Calculated properties

r2SCAN+rVV10 run on Mg4MnSe5 (space group I-4) finished: mass per unit volume = 3.52 g/cm3, ΔE vs. competing phases = 31 meV/atom, atomization energy per atom = 3.76 eV per atom